the Bethe-Salpeter equation (on r²SCAN's bands, from G0W0's gap) run on Na3POS3 (Cmc21), gap: G0W0 finished: theoretical excitation energy of the lowest bright exciton (using the G0W0 quasiparticle gap) = 4.43 eV
the Bethe-Salpeter equation (on r²SCAN's bands, from G0W0's gap) run on K₂Ge₃O₇ (#136) finished: theoretical excitation energy of the lowest bright exciton (using the G0W0 quasiparticle gap) = 4.86 eV
the Bethe-Salpeter equation (on r²SCAN's bands, from G0W0's gap) run on H₂O (#109), gap: G0W0 finished: theoretical excitation energy of the lowest bright exciton (using the G0W0 quasiparticle gap) = 8.18 eV
the Bethe-Salpeter equation (on r²SCAN's bands, from G0W0's gap) run on TiNa₂O₃ (#15) finished: theoretical excitation energy of the lowest bright exciton (using the G0W0 quasiparticle gap) = 4.40 eV
the Bethe-Salpeter equation (on r²SCAN's bands, from G0W0's gap) run on Nb₂SrBa₃O₉ (#164) finished: theoretical excitation energy of the lowest bright exciton (using the G0W0 quasiparticle gap) = 4.25 eV
the Bethe-Salpeter equation (on r²SCAN's bands, from G0W0's gap) run on Si(OH)2F2 (P21/c), gap: G0W0 finished: theoretical excitation energy of the lowest bright exciton (using the G0W0 quasiparticle gap) = 9.87 eV
the Bethe-Salpeter equation (on r²SCAN's bands, from G0W0's gap) run on Al₂In₂Si₃O₁₀ (#43), gap: G0W0 finished: theoretical excitation energy of the lowest bright exciton (using the G0W0 quasiparticle gap) = 5.06 eV
the Bethe-Salpeter equation (on r²SCAN's bands, from G0W0's gap) run on K₂Si₂O₅ (#173), gap: G0W0 finished: theoretical excitation energy of the lowest bright exciton (using the G0W0 quasiparticle gap) = 6.57 eV